DFT results

RPBE ΔSCF on r2SCAN+rVV10 geometries predicts that a surface Ta atom (bonded to 5 N, and to N of the adsorbate; 0.6 Å below the adsorbate-free surface's top heavy atom) beside intact adsorbed HNMe2 on TaN(100) (cubic, clean, distorted) (surface concentration Γ = 0.65 nm⁻²) (remark: its lab check passed, but had no case like this; the thin slab distorts; the surface is metastable, as it has a lower form; the slab is probably too thin, so it may be 0.4 eV off) has a Ta 4f7/2 CLS relative to the substrate component of -0.14 eV.